Compound; Theory; Remark; Shortest Nb–Si bond length between adsorbate and surface [angstrom]; Shortest bond between an Nb atom of the adsorbate and an Nb atom of the surface [angstrom]; Shortest H–Nb bond length between adsorbate and surface [angstrom]; Intramolecular Nb–H bond length of the adsorbed species [angstrom]
NbH/NbSi2(10-12) (Si-terminated); rev-vdW-DF2; the surface itself rearranges; 2.53; 2.69; 1.96; 2.07